Simulation summary

r2SCAN+rVV10 gives m-HfO₂(001) with 7.6 bridging OH nm⁻², after Br substitution of 1.9 OH nm⁻² (cell area 1.05 nm²) a post-modification mean Bader charge of surface Hf bound to 1 added Br of 2.65 e and a mean Hf–O back-bond length after modification, intact back bonds of surface Hf bonded to 1 added Br of 2.098 Å. ωB97M-V//r2SCAN+rVV10 gives the etch step (*O)4Si + HF(g) → (*O)3SiF + *OH (HF breaking the Si-O back bond) on bare α-quartz SiO2(0001), closed by siloxane bridges (cell area 1.44 nm²) (remark: not checked against measurements) a ΔE_rxn (separated reactants → product, most favourable site found) of -1.06 eV.